Simulation summary

Task: estimate the DFT (PBE) result for Y4Sc2AlInN8 in Pm.
Answer: cell volume per atom 13 A^3/atom